First-principles data

Q: What does r²SCAN+rVV10 give for an O dangling bond (backed by three Hf) near the interface of amorphous HfO₂ on monolayer MoS₂ (a-HfO₂ side of interface 2, d = 1.5 Å) (remark: one site in one model; the defect moves or rebonds away from this site; the same calculation in HSE06 missed its lab check)?
A: The transition level above valence band of monolayer MoS2 (+1/-1) is 0.17 eV.